Calculated properties

When vanadium disilicide/3C-SiC(110) is calculated with r²SCAN with HSE06 band edges (remark: this method failed its lab check), the n-SBH is 0.61 eV and the p-SBH is 1.61 eV.
When a hexagonal zirconium diboride (10-11)/rock-salt magnesium oxide (100) stack is calculated with r²SCAN+rVV10 with HSE06 band edges (remark: this method failed a lab check: a barrier's change between two metals on one substrate), the n-SBH is 3.06 eV and the p-SBH is 3.63 eV.
When PtZn/zinc selenide (110) is calculated with r²SCAN with HSE06 band edges (remark: this method failed its lab check), the n-SBH is 1.23 eV and the p-SBH is 1.06 eV.
We ran r²SCAN+rVV10 with HSE06 band edges on monolayer TiS3 on Ru(10-10) (remark: the sheet didn't stay whole; this method failed a lab check: a barrier's change between two contacts, against spectra) and found that its n-SBH is 0.06 eV and its p-SBH is 1.055 eV.
When a rhombohedral diyttrium carbide (0001)/orthorhombic molybdenum trioxide (100) stack is calculated with r²SCAN+rVV10 with HSE06 band edges (remark: this method failed a lab check: a barrier's change between two metals on one substrate), the n-SBH is 0.19 eV and the p-SBH is 3.01 eV.
We ran r²SCAN+rVV10 with HSE06 band edges on an orthorhombic Nb3B4(011)/trigonal SrZn2As2(0001) stack (remark: this method failed a lab check: a barrier's change between two metals on one substrate) and found that its n-SBH is 0.39 eV and its p-SBH is 0.69 eV.
When TiS on β-Ga2O3(010) is calculated with r²SCAN with HSE06 band edges (remark: this method failed its lab check), the n-SBH is 0.22 eV and the p-SBH is 3.96 eV.
When Fm-3m TaC(100) on R3m InGaZnO4(11-20) is calculated with r²SCAN+rVV10 with HSE06 band edges (remark: this method failed a lab check: a barrier's change between two metals on one substrate), the n-SBH is -0.08 eV and the p-SBH is 3.07 eV.
We ran r²SCAN with HSE06 band edges on NbZn3/SiGe(110) (remark: this method failed its lab check) and found that its n-SBH is 0.62 eV and its p-SBH is 0.41 eV.
We ran r²SCAN+rVV10 with HSE06 band edges on I4/mmm WSi2(001) on Ia-3 In2O3(100) (remark: this method failed a lab check: a barrier's change between two metals on one substrate) and found that its n-SBH is -0.34 eV and its p-SBH is 2.95 eV.
When P213 RhSi(110) on F-43m GaAs(110) is calculated with r²SCAN+rVV10 with HSE06 band edges (remark: this method failed a lab check: a barrier's change between two metals on one substrate), the n-SBH is 0.71 eV and the p-SBH is 0.59 eV.
When tungsten(100)/1L-MoSi2N4 is calculated with r²SCAN+rVV10 with HSE06 band edges (remark: this method failed a lab check: a barrier's change between two contacts, against spectra), the n-SBH is -0.005 eV and the p-SBH is 2.382 eV.
We ran r²SCAN with HSE06 band edges on ScGa on AlN(0001) (remark: this method failed its lab check) and found that its n-SBH is 2.57 eV and its p-SBH is 3.04 eV.
When a hexagonal tantalum disilicide (10-10)/orthorhombic red lead (100) stack is calculated with r²SCAN+rVV10 with HSE06 band edges (remark: this method failed a lab check: a barrier's change between two metals on one substrate), the n-SBH is 0.05 eV and the p-SBH is 1.69 eV.
When P-3m1 Sb2Te(0001) on Fd-3m La2Zr2O7(110) is calculated with r²SCAN+rVV10 with HSE06 band edges (remark: this method failed a lab check: a barrier's change between two metals on one substrate), the n-SBH is 3.19 eV and the p-SBH is 2.35 eV.
We ran r²SCAN+rVV10 with HSE06 band edges on I4/mmm Mn2Au(001) on R-3m SrNiF6(11-20) (remark: this method failed a lab check: a barrier's change between two metals on one substrate) and found that its n-SBH is 0.73 eV and its p-SBH is 3.10 eV.